Within DFT-PBEsol, TiSi₄C₅ in Imm2, orthorhombic (remark: doubtful) is found to have a static k value of 14.1.